First-principles data

Compound, Symmetry, Case, Theory, Hill-averaged Poisson ratio, Longitudinal wave speed c_L in a polycrystal [km/s], v_t (polycrystal) [km/s], Debye temperature Θ_D from the average sound velocity [K]
Rh₇Al, "Fm3̄m, cubic", -, optB86b-vdW, 0.266, 6.309, 3.564, 493.2
Ba₂ScSbO₆, "Fm3̄m, cubic", -, r2SCAN meta-GGA, 0.232, 6.731, 3.976, 545.0
Hf₃SnO₈, "P4̄3m, cubic", -, DFT (PBEsol), 0.387, 5.637, 2.418, 367.2
laurite (ruthenium(IV) sulfide), -, at 3 GPa, r2SCAN meta-GGA, 0.219, 7.796, 4.675, 629.4
NbWPt2, Pmmm, -, DFT (PBEsol), 0.286, 5.187, 2.842, 378.8
TaVGe, "P6̄2m, hexagonal", -, DFT (PBEsol), 0.303, 5.350, 2.843, 383.5
MgScCu₄, "F4̄3m, cubic", -, HISS, 0.262, 5.299, 3.008, 405.3
MgPd₂Al, "Fm3̄m, cubic", -, DFT (PBEsol), 0.360, 5.117, 2.392, 327.6
Sc₃SiC, "Pm3̄m, cubic", -, DFT (PBEsol), 0.183, 8.330, 5.190, 664.6